First-principles data

ωB97M-V/SMD//B3LYP-D4 with 12 explicit outer waters run on the aqueous equilibrium [Ce(C2HO4)(H2O)8]³⁺ ⇌ [Ce(C2O4)(H2O)6]²⁺ + 2 H2O + H⁺, ligand, in any protonation state: oxalate (remark: this method missed its lab check; the method's mean absolute error on like measurements is 1.6 log units) finished: pKa at 25 °C = -7.2, standard Gibbs energy of reaction at 25 °C = -41.2 kJ/mol
DLPNO-CCSD(T)/CBS//B3LYP-D4 plus ωB97M-V/SMD solvation with no outer waters and a literature proton hydration energy run on deprotonation of [GaF₃(H₂O)₃] in water to give [GaF₃(OH)(H₂O)]⁻, H₂O and H⁺ (remark: the same calculation in ωB97M-V/SMD missed its lab check; the method's mean absolute error on like measurements is 4.4 log units) finished: pKa at 25 °C = 2.1
PBE0-D3(BJ)/SMD//B3LYP-D4 with 12 explicit outer waters run on the aqueous equilibrium [Bi(C4H5O6)(H2O)7]²⁺ ⇌ [Bi(C4H4O6)(H2O)5]⁺ + 2 H2O + H⁺, ligand, in any protonation state: L-tartrate (remark: the same calculation in ωB97M-V/SMD missed its lab check; the method's mean absolute error on like measurements is 2.2 log units) finished: pKa at 25 °C = -3.5
PBE0-D3(BJ)/SMD//B3LYP-D4 with 12 explicit outer waters run on the aqueous equilibrium [Y(H3SiO4)(H2O)7]²⁺ ⇌ [Y(H3SiO4)(OH)(H2O)6]⁺ + H⁺, ligand, in any protonation state: silicate (remark: the same calculation in ωB97M-V/SMD missed its lab check; the method's mean absolute error on like measurements is 2.2 log units) finished: pKa at 25 °C = 6.4
ωB97M-V/SMD//B3LYP-D4 with 12 explicit outer waters run on acid dissociation [Pb(C₆H₆O₇)(H₂O)₅] ⇌ [Pb(C₆H₅O₇)(H₂O)₂]⁻ + H⁺ + 3 H₂O in water, ligand, in any protonation state: citrate (remark: this method missed its lab check; the method's mean absolute error on like measurements is 1.6 log units) finished: pKa at 25 °C = 3.1, standard Gibbs energy of reaction at 25 °C = 17.5 kJ/mol
ωB97M-V/C-PCM//B3LYP-D4 with no outer waters and a literature proton hydration energy run on loss of H⁺ and H₂O from [Bi(HSO₄)(H₂O)₇]²⁺ to give [Bi(SO₄)(H₂O)₆]⁺ in aqueous solution, ligand, in any protonation state: sulfate (remark: the same calculation in ωB97M-V/SMD missed its lab check) finished: pKa at 25 °C = -9.8
PBE0-D3(BJ)/SMD//B3LYP-D4 with no outer waters and a literature proton hydration energy run on acid dissociation [Zn(CH₂N₅)₂(H₂O)₄] ⇌ [Zn(CH₂N₅)₂(OH)(H₂O)]⁻ + H⁺ + 2 H₂O in water, ligand, in any protonation state: 5-aminotetrazolate (remark: the same calculation in ωB97M-V/SMD missed its lab check; the method's mean absolute error on like measurements is 4.1 log units) finished: pKa at 25 °C = 6.5
r2SCAN-D4/SMD//B3LYP-D4 with 12 explicit outer waters run on deprotonation of [Cd(SO₄)(H₂O)₅] in water to give [Cd(SO₄)(OH)(H₂O)₃]⁻, H₂O and H⁺, ligand, in any protonation state: sulfate (remark: the same calculation in ωB97M-V/SMD missed its lab check; the method's mean absolute error on like measurements is 2.6 log units) finished: pKa at 25 °C = 9.9
ωB97M-V/SMD//B3LYP-D4 with 12 explicit outer waters run on the aqueous equilibrium [Mg(C2H6O7P2)(H2O)4] ⇌ [Mg(C2H5O7P2)(H2O)4]⁻ + H⁺, ligand, in any protonation state: 1-hydroxyethane-1,1-diphosphonate (remark: this method missed its lab check; the method's mean absolute error on like measurements is 1.6 log units) finished: pKa at 25 °C = 7.1, standard Gibbs energy of reaction at 25 °C = 40.5 kJ/mol
r2SCAN-D4/SMD//B3LYP-D4 with no outer waters and a literature proton hydration energy run on the aqueous equilibrium [Ce(C2HO4)(H2O)7]²⁺ ⇌ [Ce(C2O4)(H2O)7]⁺ + H⁺, ligand, in any protonation state: oxalate (remark: the same calculation in ωB97M-V/SMD missed its lab check; the method's mean absolute error on like measurements is 4.0 log units; Ce's f orbital was held fixed, which can move it by several kJ/mol) finished: pKa at 25 °C = -1.4
r2SCAN-D4/SMD//B3LYP-D4 with no outer waters and a literature proton hydration energy run on aqueous deprotonation step [Cd(C₂H₅O₇P₂)(H₂O)₄]⁻ → [Cd(C₂H₄O₇P₂)(H₂O)₄]²⁻ + H⁺, ligand, in any protonation state: 1-hydroxyethane-1,1-diphosphonate (remark: the same calculation in ωB97M-V/SMD missed its lab check; the method's mean absolute error on like measurements is 4.0 log units) finished: pKa at 25 °C = 11.2
r2SCAN-D4/SMD//B3LYP-D4 with 12 explicit outer waters run on the aqueous equilibrium [Mn(C2H3O2)(H2O)4]⁺ + H2O ⇌ [Mn(C2H3O2)(OH)(H2O)4] + H⁺, ligand, in any protonation state: acetate (remark: the same calculation in ωB97M-V/SMD missed its lab check; the method's mean absolute error on like measurements is 2.6 log units; a structure keeps a stray imaginary mode) finished: pKa at 25 °C = 5.8
ωB97M-V/SMD//B3LYP-D4 with no outer waters and a literature proton hydration energy run on [Ce(NO₃)(H₂O)₈]³⁺ ⇌ [Ce(NO₃)(OH)(H₂O)₆]²⁺ + H₂O + H⁺ (aq), ligand, in any protonation state: nitrate (remark: this method missed its lab check; the method's mean absolute error on like measurements is 4.1 log units) finished: pKa at 25 °C = -13.8, standard Gibbs energy of reaction at 25 °C = -78.7 kJ/mol
ωB97M-V/SMD//B3LYP-D4 with no outer waters and a literature proton hydration energy run on H⁺ release from aqueous [Ba(H₂PO₄)(H₂O)₈]⁺ with elimination of H₂O to form dissolved [Ba(HPO₄)(H₂O)₇], ligand, in any protonation state: phosphate (remark: this method missed its lab check; the method's mean absolute error on like measurements is 4.1 log units) finished: pKa at 25 °C = 2.2, standard Gibbs energy of reaction at 25 °C = 12.8 kJ/mol
ωB97M-V/C-PCM//B3LYP-D4 with no outer waters and a literature proton hydration energy run on the aqueous equilibrium [Bi(C2HO4)(H2O)6]²⁺ ⇌ [Bi(C2O4)(H2O)6]⁺ + H⁺, ligand, in any protonation state: oxalate (remark: the same calculation in ωB97M-V/SMD missed its lab check) finished: pKa at 25 °C = -8.7
PBE0-D3(BJ)/SMD//B3LYP-D4 with no outer waters and a literature proton hydration energy run on loss of H⁺ from [Ni(C₂H₃N₃)₂(H₂O)₄]²⁺ to form [Ni(C₂H₂N₃)(C₂H₃N₃)(H₂O)₄]⁺ in aqueous solution, ligand, in any protonation state: 1,2,4-triazole (remark: the same calculation in ωB97M-V/SMD missed its lab check; the method's mean absolute error on like measurements is 4.1 log units) finished: pKa at 25 °C = 7.3
PBE0-D3(BJ)/SMD//B3LYP-D4 with no outer waters and a literature proton hydration energy run on the aqueous equilibrium [Zr(C4H4O6)(H2O)6]²⁺ ⇌ [Zr(C4H4O6)(OH)(H2O)4]⁺ + H2O + H⁺, ligand, in any protonation state: L-tartrate (remark: the same calculation in ωB97M-V/SMD missed its lab check; the method's mean absolute error on like measurements is 4.1 log units) finished: pKa at 25 °C = -0.7
ωB97M-V/SMD//B3LYP-D4 with no outer waters and a literature proton hydration energy run on deprotonation of [Co(C₆H₅O₇)(H₂O)₃] to [Co(C₆H₄O₇)(H₂O)₃]⁻ and H⁺ in aqueous solution, ligand, in any protonation state: citrate (remark: this method missed its lab check; the method's mean absolute error on like measurements is 4.1 log units) finished: pKa at 25 °C = 5.3, standard Gibbs energy of reaction at 25 °C = 30.4 kJ/mol
r2SCAN-D4/SMD//B3LYP-D4 with no outer waters and a literature proton hydration energy run on loss of H⁺ from [Co(C₅H₇O₂)(H₂O)₄]²⁺ to form [Co(C₅H₇O₂)(OH)(H₂O)₃]⁺ in aqueous solution, ligand, in any protonation state: acetylacetonate (remark: the same calculation in ωB97M-V/SMD missed its lab check; the method's mean absolute error on like measurements is 4.0 log units) finished: pKa at 25 °C = -0.2
r2SCAN-D4/SMD//B3LYP-D4 with no outer waters and a literature proton hydration energy run on acid dissociation equilibrium [Ga(C₃H₄N₂)₂(H₂O)₄]³⁺ ⇌ [Ga(C₃H₄N₂)₂(OH)(H₂O)₃]²⁺ + H⁺ in water, ligand, in any protonation state: pyrazole (remark: the same calculation in ωB97M-V/SMD missed its lab check; the method's mean absolute error on like measurements is 4.0 log units) finished: pKa at 25 °C = -2.3
r2SCAN-D4/SMD//B3LYP-D4 with no outer waters and a literature proton hydration energy run on equilibrium [CeF₄(H₂O)₃]⁻ ⇌ [CeF₄(OH)(H₂O)]²⁻ + H₂O + H⁺ in aqueous solution (remark: the same calculation in ωB97M-V/SMD missed its lab check; the method's mean absolute error on like measurements is 4.0 log units; Ce's f orbital was held fixed, which can move it by several kJ/mol) finished: pKa at 25 °C = 15.3
ωB97M-V/SMD//B3LYP-D4 with no outer waters and a literature proton hydration energy run on formation of neutral [Pb(SO₄)(H₂O)₃] from [Pb(HSO₄)(H₂O)₅]⁺ in aqueous solution with release of H⁺ and 2 H₂O, ligand, in any protonation state: sulfate (remark: this method missed its lab check; the method's mean absolute error on like measurements is 4.1 log units) finished: pKa at 25 °C = -5.3, standard Gibbs energy of reaction at 25 °C = -30.4 kJ/mol
r2SCAN-D4/SMD//B3LYP-D4 with no outer waters and a literature proton hydration energy run on loss of H⁺ from [Co(C₄H₅O₆)(H₂O)₄]²⁺ to form [Co(C₄H₄O₆)(H₂O)₄]⁺ in aqueous solution, ligand, in any protonation state: L-tartrate (remark: the same calculation in ωB97M-V/SMD missed its lab check; the method's mean absolute error on like measurements is 4.0 log units) finished: pKa at 25 °C = -8.6
PBE0-D3(BJ)/SMD//B3LYP-D4 with 12 explicit outer waters run on the aqueous equilibrium [Bi(C5H7O2)(H2O)6]²⁺ ⇌ [Bi(C5H7O2)(OH)(H2O)2]⁺ + 3 H2O + H⁺, ligand, in any protonation state: acetylacetonate (remark: the same calculation in ωB97M-V/SMD missed its lab check; the method's mean absolute error on like measurements is 2.2 log units) finished: pKa at 25 °C = 0.0
PBE0-D3(BJ)/SMD//B3LYP-D4 with 12 explicit outer waters run on aqueous equilibrium [Ce(C5H7O2)(H2O)6]³⁺ + H2O ⇌ [Ce(C5H7O2)(OH)(H2O)6]²⁺ + H⁺, ligand, in any protonation state: acetylacetonate (remark: the same calculation in ωB97M-V/SMD missed its lab check; the method's mean absolute error on like measurements is 2.2 log units) finished: pKa at 25 °C = 4.5
r2SCAN-D4/SMD//B3LYP-D4 with no outer waters and a literature proton hydration energy run on loss of H⁺ from [ScCl(H₂O)₅]²⁺ to form [ScCl(OH)(H₂O)₄]⁺ in aqueous solution (remark: the same calculation in ωB97M-V/SMD missed its lab check; the method's mean absolute error on like measurements is 4.0 log units) finished: pKa at 25 °C = -0.3
PBE0-D3(BJ)/SMD//B3LYP-D4 with 12 explicit outer waters run on formation of [TaO(C₂H₃O₂)₂(OH)₂(H₂O)]⁻ from [Ta(C₂H₃O₂)₂(OH)₃] and H₂O in aqueous solution with release of H⁺, ligand, in any protonation state: acetate (remark: the same calculation in ωB97M-V/SMD missed its lab check; the method's mean absolute error on like measurements is 2.2 log units) finished: pKa at 25 °C = 0.4
ωB97M-V/SMD//B3LYP-D4 with no outer waters and a literature proton hydration energy run on H⁺ release from aqueous [Ca(C₂H₃O₂)(H₂O)₆]⁺ with elimination of H₂O to form dissolved [Ca(C₂H₃O₂)(OH)(H₂O)₄], ligand, in any protonation state: acetate (remark: this method missed its lab check; the method's mean absolute error on like measurements is 4.1 log units) finished: pKa at 25 °C = 15.4, standard Gibbs energy of reaction at 25 °C = 87.8 kJ/mol
PBE0-D3(BJ)/SMD//B3LYP-D4 with 12 explicit outer waters run on H⁺ release from aqueous [Pb(C₂H₇O₇P₂)(H₂O)₄]⁺ with elimination of H₂O to form dissolved [Pb(C₂H₆O₇P₂)(H₂O)₃], ligand, in any protonation state: 1-hydroxyethane-1,1-diphosphonate (remark: the same calculation in ωB97M-V/SMD missed its lab check; the method's mean absolute error on like measurements is 2.2 log units) finished: pKa at 25 °C = -1.1
ωB97M-V/C-PCM//B3LYP-D4 with no outer waters and a literature proton hydration energy run on the aqueous equilibrium [Sn(SO4)(H2O)3] ⇌ [Sn(SO4)(OH)(H2O)2]⁻ + H⁺, ligand, in any protonation state: sulfate (remark: the same calculation in ωB97M-V/SMD missed its lab check) finished: pKa at 25 °C = 0.8
LC-ωPBE-D3(BJ)/SMD//B3LYP-D4 with no outer waters and a literature proton hydration energy run on the aqueous equilibrium [Cr(HSO4)(H2O)5]²⁺ ⇌ [Cr(SO4)(H2O)5]⁺ + H⁺, ligand, in any protonation state: sulfate (remark: the same calculation in ωB97M-V/SMD missed its lab check; the method's mean absolute error on like measurements is 4.1 log units) finished: pKa at 25 °C = -8.9
ωB97M-V/SMD//B3LYP-D4 with 12 explicit outer waters run on acid dissociation [Y(C₂H₅O₇P₂)(H₂O)₆] ⇌ [Y(C₂H₄O₇P₂)(H₂O)₄]⁻ + H⁺ + 2 H₂O in water, ligand, in any protonation state: 1-hydroxyethane-1,1-diphosphonate (remark: this method missed its lab check; the method's mean absolute error on like measurements is 1.6 log units) finished: pKa at 25 °C = 8.9, standard Gibbs energy of reaction at 25 °C = 50.9 kJ/mol